Calculated properties

When tetragonal LiHg2InS4 (I-4) is calculated with r²SCAN, the cell volume per atom is 24.3 Å³ per atom.